Simulation summary

Hf$_{2}$O$_{8}$TiZr (I$\bar{4}$) / DFT (PBE) / Zr$_{3}$TiO$_{8}$–Hf$_{3}$TiO$_{8}$ mixing energy (I$\bar{4}$2m endmembers as reference) 1.353 meV/atom